Computed values

## tetragonal La2InSi (P4/mmm), in the La2InGa lattice
PBEsol+D3(BJ) results
remark: doubtful
⟨vF⟩: 2.718 10⁵ m/s

## InAl (Cmcm)
hybrid DFT (HSE06) results
⟨vF⟩: 11.75 10⁵ m/s

## rhombohedral MoGeO2 (R-3m)
DFT (r2SCAN) results
⟨vF⟩: 6.541 10⁵ m/s

## Hf2SiGe (Amm2)
optB88-vdW results
remark: doubtful
⟨vF⟩: 4.218 10⁵ m/s

## cubic Mg3Cd (Pm-3m)
DFT (PBEsol) results
remark: doubtful
⟨vF⟩: 10.39 10⁵ m/s

## tetragonal BaCaAu2 (P4/mmm)
MS-B86bl results
remark: doubtful
⟨vF⟩: 4.948 10⁵ m/s

## TiNb2Co (Imm2), on the lattice of TiMo2Co
DFT (r2SCAN) results
⟨vF⟩: 2.590 10⁵ m/s

## cubic MnRh2Ti (Fm-3m), in the MnRh2Ga lattice
DFT (r2SCAN) results
remark: doubtful
⟨vF⟩: 3.727 10⁵ m/s